Simulation summary

At the r²SCAN+rVV10 level, Sr2TlN (Cmcm) shows a mean interband ε2 from 800 to 2500 nm of 11.